DFT results

AgTlI2 (I4/mcm), at 2 GPa by DD-r2SCANH -> computed smallest direct gap 2.404 eV